Computed values

- Fr₂TlTaO₄ (Imm2), substitutional sulfur on the oxygen site (5-fold site), S doping level: 25%: HSE06 cell length a 7.233 Å, cell length c 7.775 Å, mean nearest-neighbor distance dNN of the dopant site 2.368 Å, volumetric strain based on volume per atom 23.20 %
- Rh₃Sn₄(100) surface (C2/m), film 6.3 angstroms in thickness: r2SCAN WF 4.25 eV